DFT results

[HISS] O vacancy with added Cl near the amorphous SiO2/amorphous InGaZnO4 interface, 1.3 Å into the amorphous InGaZnO4 from interface 1 (remark: one site in one model; a lower structure may be missing; not checked against measurements): passivation energy with respect to molecular Cl2 for EF at midgap of amorphous InGaZnO4 (exothermic < 0) = -0.66 eV, passivation energy relative to HCl less 1/2 H2, EF at midgap of amorphous InGaZnO4 (negative if exothermic) = 0.36 eV